We ran MACE-MPA-0 (machine-learned potential) on Fe2CuAl in #47 (remark: without LO-TO splitting) and found that its highest optical phonon frequency at Γ is 325 cm-1.

We ran PBE+D3(BJ) on TaPtSe4 in #10 and found that its volume per atom is 21.7 Å^3/atom.

When zincblende GeC in #216 ((001)-plane biaxial strain: +2%, cell clamped out of plane) is calculated with MACE-MPA-0 (machine-learned potential), the energy relative to the unstrained structure is 12.48 meV atom⁻¹ and the mean biaxial stress (tension positive) is 7.838 GPa.

We ran GFN1-xTB (tight binding) on Mo4S3Se4Te in #6 (remark: doubtful: it relaxed to a cell whose proportions differ from the given one's by over 8%) and found that its harmonic mean of the directional hole effective masses is 1.061 m_0, its Voigt–Reuss–Hill shear modulus is 26.31 GPa, its Young's modulus (Voigt–Reuss–Hill average) is 67.63 GPa and its polycrystalline Poisson's ratio ν (Hill average) is 0.285.

When Ge3SiO8 in #3 ((001)-plane biaxial strain: +1%, cell clamped out of plane) is calculated with rigid-ion Morse (force field), the energy relative to the unstrained structure is 2.709 meV atom⁻¹ and the mean biaxial stress (tension positive) is 4.541 GPa.

When FeTeSe in #31 is calculated with PBEsol, the Voigt–Reuss–Hill shear modulus is 88.79 GPa and the Young's modulus (Voigt–Reuss–Hill average) is 214.5 GPa.

When Mg2PbSn2S5 in #139 is calculated with PBE (remark: doubtful: the gap is so narrow that the bands may be crossed or inverted), the calculated direct band gap is 0.054 eV.

We ran PBE on In2PAs in C2 (remark: doubtful) and found that its Voigt–Reuss–Hill shear modulus is 23.79 GPa, its Young's modulus (Voigt–Reuss–Hill average) is 62.18 GPa, its polycrystalline Poisson's ratio ν (Hill average) is 0.307, its Vickers hardness HV from an empirical formula is 3.592 GPa, its isotropic aggregate VP is 4.142 km s⁻¹ and its transverse sound velocity vt of the polycrystalline aggregate is 2.187 km s⁻¹.